Task: estimate the r2SCAN+U+rVV10 result for CrHP2O7·7H2O (P-1).
Answer: site-resolved magnetic moment (Cr) 2.43 Bohr magnetons

Task: estimate the DFT (r2SCAN) result for Zr6FeZn5 (Immm).
Answer: site-resolved magnetic moment (Fe) 1.94 Bohr magnetons

Task: estimate the r2SCAN+rVV10 result for C3H7O8Yb (P-1).
Answer: site-resolved magnetic moment (Yb) 0.94 Bohr magnetons

Task: estimate the DFT (r2SCAN) result for V2CrRh (P4/mmm).
Answer: site-resolved magnetic moment (V) 1.46 Bohr magnetons and site-resolved magnetic moment (Cr) -2.08 Bohr magnetons

Q: What does r2SCAN+U give for RbBaPuBr6 (P-31c)?
A: The site-resolved magnetic moment (Pu) is 4.81 Bohr magnetons.

Q: What does r2SCAN+U give for NaTlUF6 (P-31c)?
A: The site-resolved magnetic moment (U) is 1.66 Bohr magnetons.

Task: estimate the DFT (r2SCAN) result for Tl2CuPdCl6 (I4/mmm).
Answer: site-resolved magnetic moment (Cu) -0.04 Bohr magnetons and site-resolved magnetic moment (Pd) 0.41 Bohr magnetons

Q: What does r2SCAN+rVV10 give for Rb3ScNp2S6 (C2/m)?
A: The site-resolved magnetic moment (Sc) is 0.06 Bohr magnetons and the site-resolved magnetic moment (Np) is 3.62 Bohr magnetons.